DFT results

r2SCAN predicts that diffusion of the pair of substitutional P and a vacancy on Al sites along the Σ3 (111)[1-10] symmetric tilt grain boundary in CsCl-type RhAl (remark: not checked against measurements) has a defect segregation energy with respect to bulk RhAl (negative = bound) of -1.79 eV.